Computed values

adsorbate-free Ru(0001), surface Ru atom (bonded to 9 Ru, and to C of the adsorbate; level with the adsorbate-free surface's top heavy atom; one of 2 alike) beside reacted W(CO)6 (split into C5O5W (on Ru) and CO (on Ru)), θ = 0.99 nm⁻²; r2SCAN on r2SCAN+rVV10 geometries (remark: other products may be lower); initial-state Bader charge of Ru (no core hole) 0.08 e; Bader atomic charge q(Ru) in the core-hole final state, hole charge counted -0.21 e